According to r2SCAN+rVV10, CrCu₂I₆ (space group R3, rhombohedral) has an atomic volume of 32.1 Å^3/atom.